Crystal & Symmetry & Method & Result \\
\hline
TiTa$_2$Nb$_5$ & I4/mmm, No. 139 & DFT-r2SCAN & ε′(633 nm) -3.7; optical dielectric constant (imaginary part, 633 nm) 13 \\
Sn$_3$AsSe$_2$ & I4/mmm, No. 139 & r2SCAN+rVV10 & mean imaginary part of the interband dielectric function from 800 to 2500 nm 31 \\